Ga2Al3As3Sb2(100) surface [I-4m2, no. 119], 6.2 Å thick
functional: GAM
ionization potential: 4.66 eV

Cs2OsO2Cl4(100) surface [I4/mmm, no. 139], 14.4 Å thick
functional: r2SCAN+rVV10
ionization potential: 6.09 eV

CdZn2Se3, sheet
functional: hybrid DFT (HSE06)
ionization potential: 6.62 eV

antimony(III) sulfide, neutral sulfur monovacancy (3-fold site) in a sheet, 30-atom supercell
functional: HSE06@PBE
remark: doubtful
ionization potential: 5.37 eV

Mg2V2O7 [C2/m], (110) surface, 10.1 Å film
functional: HISS
ionization potential: 9.36 eV

MgPb4S2Se3(11-20) surface [R3m, no. 160], 4.2 Å thick
functional: hybrid DFT (HSE06)
remark: doubtful: the cells may differ in a second way, such as a distortion that only some of them made, so their differences needn't come from the stated change
ionization potential: 5.46 eV

potassium hexafluorophosphate(11-20) surface [R-3, no. 148], 3.7 Å thick
functional: DFT (r2SCAN)
ionization potential: 9.44 eV

Rb2MgCl2Br2(100) surface [I4/mmm, no. 139], 5.0 Å thick
functional: HSEsol
ionization potential: 6.83 eV

cadmium diiodide, neutral cadmium monovacancy in a sheet, 36-atom supercell
functional: DFT (r2SCAN)
ionization potential: 6.71 eV

tysonite-type bismuth(III) fluoride(0001) surface, 3.6 Å thick
functional: PBEsol+D3
ionization potential: 8.07 eV

InGaSe3 [P21/m], sheet, 2 layers
functional: r2SCAN+D3(BJ)
ionization potential: 6.24 eV

Ag2TeCl6 [R-3, no. 148], nanosheet, 1 ML
functional: r2SCAN+D3(BJ)
remark: doubtful
ionization potential: 7.05 eV

RbPbTlBr6(11-20) surface [P312, no. 149], 7.5 Å thick
functional: DFT (r2SCAN)
ionization potential: 7.01 eV

rubidium bisulfide(010) surface [P21/m, no. 11], 10.1 Å thick
functional: DFT (PBEsol)
ionization potential: 4.70 eV

MgCd3STe3(11-20) surface [P3m1, no. 156], 6.7 Å thick
functional: DFT (r2SCAN)
ionization potential: 5.74 eV

HfS2, sheet
functional: hybrid DFT (HSE06)
ionization potential: 7.06 eV

ordered Al0.5Ga0.5N(11-20) surface [P3m1, no. 156], 4.7 Å thick
functional: WC
ionization potential: 5.41 eV

Al3BP3As(100) surface [Pmm2, no. 25], 9.2 Å thick
functional: N12-SX
ionization potential: 5.48 eV

Cs2Rb2OAt2 [I4/mmm], (100) surface, 8.5 Å film
functional: r2SCAN+D4
ionization potential: 2.67 eV

NiGeO3 [R-3], (0001) surface, 18.2 Å film
functional: hybrid DFT (HSE06)
ionization potential: 6.42 eV

BeAg2SnTe4(100) surface [I-42m, no. 121], 6.1 Å thick
functional: hybrid DFT (HSE06)
ionization potential: 5.55 eV

YSO(110) surface [Cmce, no. 64], 7.7 Å thick
functional: DFT-LDA
ionization potential: 4.56 eV

plutonium(III) oxybromide(100) surface [P4/nmm, no. 129], 8.1 Å thick
functional: HSEsol
ionization potential: 4.88 eV

barium zinc oxysulfide(100) surface [Pca21, no. 29], 12.5 Å thick
functional: WC
ionization potential: 3.83 eV

CsZnAs(010) surface [C2/m, no. 12], 10.4 Å thick
functional: TM
ionization potential: 3.31 eV

GaNbO4 [P2/c], (010) surface, 16.7 Å film
functional: EV93
ionization potential: 6.75 eV

alpha-lithium iodate(10-10) surface, 18.7 Å thick
functional: DFT (PBEsol)
ionization potential: 6.50 eV

TiS2I2, chlorine atom occupying a sulfur lattice site (site 1 of 2) in a sheet, substituted fraction x = 1/12
functional: optPBE-vdW
remark: doubtful
ionization potential: 5.70 eV

FrSeO2F(010) surface [P21/m, no. 11], 9.9 Å thick
functional: hybrid DFT (HSE06)
ionization potential: 7.29 eV

CdNiF4, (010)-oriented slab, ~10 Å slab cut parallel to {110} of the tetragonal parent structure, with Cl occupying the outermost F sites
functional: HSEsol
ionization potential: 7.33 eV

YSeF [P63/mmc], (10-10) surface, 10.5 Å film
functional: vdW-DF3-opt1
ionization potential: 6.42 eV

NaHS [R3m], (11-20) surface, 11.1 Å film
functional: r2SCAN+D4
ionization potential: 5.65 eV